With r²SCAN, we obtain for Co2MoTi3 (P4/mmm) a C_abs/V of a small sphere in water (400–700 nm) of 9.5 μm²/μm³ and a C_abs/V of a small sphere in water (700–1350 nm) of 4.3 μm²/μm³.

With r²SCAN, we obtain for Al10Mg2La (Fmmm) a C_abs/V of a small sphere in water (400–700 nm) of 6.5 μm²/μm³ and a C_abs/V of a small sphere in water (700–1350 nm) of 1.5 μm²/μm³.

With r²SCAN, we obtain for InZnCo (Pmmm) a C_abs/V of a small sphere in water (400–700 nm) of 17 μm²/μm³ and a C_abs/V of a small sphere in water (700–1350 nm) of 3.4 μm²/μm³.

With r²SCAN, we obtain for HfZrPd2 (Pmc21) a C_abs/V of a small sphere in water (400–700 nm) of 18 μm²/μm³ and a C_abs/V of a small sphere in water (700–1350 nm) of 5.4 μm²/μm³.